DFT results

crystal  symmetry  system  method  remark  result
indium gallium zinc oxide  No. 10  N<sub>i</sub> defect, cation-ordered structure, total magnetic moment 2 μB for q = +1 and 1 μB for q = 0, metastable configuration at q = +1  HISS  one charge is never the lowest (negative U)  mass-weighted displacement ΔQ between the charge states (+1/0) 3.46 amu^½ Å; largest displacement of an atom between the charge states (+1/0) 0.19 Å
diamond cubic elemental silicon  -  Be<sub>i</sub> defect, spin-polarized, total moment 1 μB at charge state +1 and 0 μB at charge state 0, not the lowest-energy structure but a metastable one at charge state 0  r2SCAN  -  mass-weighted displacement ΔQ between the charge states (+1/0) 0.67 amu^½ Å; largest displacement of an atom between the charge states (+1/0) 0.03 Å
α-quartz silicon dioxide  -  Fe<sub>i</sub> defect, spin-polarized, total moment 3 μB at charge state +1 and 4 μB at charge state 0, not the lowest-energy structure but a metastable one at charge state 0  HSE06  -  mass-weighted displacement ΔQ between the charge states (+1/0) 5.12 amu^½ Å; largest displacement of an atom between the charge states (+1/0) 0.54 Å
4H-carborundum  -  Cd<sub>Si</sub> defect, at a hexagonal (h) Si lattice site, total spin moment 1 μB in the -1 charge state and 0 μB in the -2 charge state  HISS  -  mass-weighted displacement ΔQ between the charge states (-1/-2) 0.89 amu^½ Å; largest displacement of an atom between the charge states (-1/-2) 0.06 Å